Compound & System & Method & Remark & Mean length of the stretching bonds [Å] \\
\hline
amorphous SiO2 with 4.1 OH per nm² & band of the symmetric Si-C stretch of CH3 bonded to Si (mixed with the symmetric Si-O stretch of O bonded to two Si; motion of the slab's own bonds; one mode per cell) at the reacting site after the step O-H* + SiMe3(OEt) → O-SiMe3* + EtOH, 1.5 nm² cell & rev-vdW-DF2 & one small patch, and a learned potential made the glass; the product may have lower forms & 1.867 \\